Computed values

Formula & Case & Theory & Remark & Lower bound on log10(r_uptake on Cu(111) / r_uptake on HfO2) at 350 °C & Maximum log10 ratio of uptake rates, Cu(111) over HfO2, at 350 °C (upper bound) \\
\hline
bare copper(111) versus amorphous HfO2, OH coverage 6.7 nm⁻² & initial uptake of HfCl4 after the inhibitor iodoethane (100 Pa; a layer with a one-molecule gap in each cell wherever it stays), precursor at 10 Pa & transition-state theory on r²SCAN+rVV10 (no better than guessing on published processes) & this method missed its lab check on sticking probabilities; first steps on ideal surfaces, not a film's selectivity; one patch of a glass that a learned potential made; the limits are for a further step that takes 1 s or no time; this approach missed its lab check on selectivity; uptake on HfO2 may be too high & -7.2 & 0.0 \\